[HSE06 on r2SCAN+rVV10 geometries] freestanding HfO₂ membrane with (101) faces and 8 cation layers, derived from the polar oIII polymorph (Pca2_1), P along c, 1 F⁻ added to the P+ surface and 1 H⁺ to the P− surface per 36 Å² (remark: not checked against measurements; sensitive to the arrangement of H; the k-mesh can miss a band edge): ionization potential (IP) on the positive-polarization side = 7.66 eV, ionization energy (IE) at the face with negative polarization charge = 6.66 eV, P+ surface electron affinity = 2.43 eV, depth of the conduction band minimum below the vacuum level of the negative polar face = 1.43 eV, computed energy gap (counting any surface states) = 5.2 eV
[one-shot HSE06 on r2SCAN+rVV10 orbitals and geometries] free-standing (100) slab of antipolar orthorhombic (Pbca) Hf₀.₅Zr₀.₅O₂ with 6 cation layers, indexed on a 10.0 × 5.2 × 5.1 Å cell, Hf and Zr in alternate planes, in-plane lattice relaxed, with areas as cut, bare (remark: this method missed its lab check; the k-mesh can miss a band edge): bulk-referenced ionization potential (average of the two surfaces) = 8.70 eV
[HSE06 on r2SCAN+rVV10 geometries] freestanding (010)-oriented monoclinic ZrO₂ (P21/c) thin film with a thickness of 6 cation layers, 1 HF adsorbed on each surface per 27 Å² cell (remark: not checked against measurements; sensitive to the arrangement of H; the k-mesh can miss a band edge): average ionization potential of the two surfaces = 8.64 eV, electron affinity χ (two-surface average) = 3.19 eV, computed energy gap (counting any surface states) = 5.5 eV